First-principles data

monoclinic F5Mo (C2/m) by rev-vdW-DF2 -> computed electronic band gap 0.00 eV
monoclinic CoFe2Pd3 (P2/m) by HSE06 -> computed electronic band gap 0.00 eV